{"formula": "K3(HF)2(HSO4)(SO4)", "sg": "C2", "xc": "r2SCAN meta-GGA", "ε_∞": 2.12, "ionic dielectric constant": 4.12, "refractive index": 1.46, "Δn": 0.011, "normal-incidence reflectivity from ε_∞": 0.034, "electronic polarizability volume [Å³ per formula unit]": 15.8}
{"formula": "NaGdSe2", "sg": "R-3m", "xc": "HSE06 hybrid DFT", "ε_∞": 5.40, "refractive index": 2.32, "Δn": 0.274, "normal-incidence reflectivity from ε_∞": 0.159, "electronic polarizability volume [Å³ per formula unit]": 14.6}